First-principles data

With r²SCAN+rVV10 shifted to the HSE06 gap, we obtain for Ag2BaGeSe2S2 (space group C2, #5) a computed onset above band gap of 1.26 eV, an onset of direct absorption at 10 per μm of 3.19 eV, a direct absorption at 589 nm of 0.32 per μm and an efficiency of an ideal solar cell 0.5 μm thick by direct absorption of 9.7 %.

With r²SCAN+U+rVV10, we obtain for Mn5NiBr12 (space group C2/m, #12) a net magnetic moment of 0.72 μB/atom.

With r²SCAN+rVV10 shifted to the HSE06 gap, we obtain for Cs3TlCa2Br9 (space group P-3m1) a refractive index at 589 nm (across c) of 1.99 and a refractive index at 589 nm (along c) of 2.02.

With r2SCAN meta-GGA, we obtain for Pd6UNa (space group P4/mmm, #123) a states at Fermi level with spin-orbit coupling of 0.70 per eV per atom.